Computed values

We ran r²SCAN+rVV10 on the reaction O-SbI2* + H2O → O-SbI(OH)* + HI (co-reactant's ligand exchange; following O-H* + SbI3 → O-SbI2* + HI; the grafted Sb is bonded to one O of the surface) on silanol-terminated SiO2(101) in the α-cristobalite structure, α_OH = 4.9 OH/nm² (single silanols only) (1.63 nm² cell) and found that its Bader charge on the reacting Sb atom in the transition state is 1.73 e and its Bader charge on the reacting I atom in the transition state is -0.33 e.